Formula; Space group; Case; Theory; Result
La2Si3O9; C2/m; -; r2SCAN; "αe 11.0; Frohlich coupling strength for holes 10.2; effective longitudinal optical phonon frequency 51 meV"
monoclinic AgCdInSe3; Cm, No. 8; at 300 K; r²SCAN+rVV10; "median phonon MFP for thermal transport 5.9 nm; median phonon group velocity (heat-carrying modes) 1.4 km s⁻¹; τ_median of heat-conducting phonons 5.3 ps"
monoclinic LaY3S6; P2_1/m, No. 11; -; r2SCAN; "frequency of the strongest IR mode 212 cm^-1; intensity of the strongest infrared line 720 km/mol; summed IR intensity ΣI_IR 5594 km/mol; highest polar LO phonon frequency 359 cm^-1"
tetragonal Mg3ZnO4; P4/mmm, No. 123; -; r2SCAN; "one-dimensional rms displacement of Mg atoms at 298 K 0.065 Å; one-dimensional rms displacement of Zn atoms at 298 K 0.067 Å; one-dimensional rms displacement of O atoms at 298 K 0.065 Å"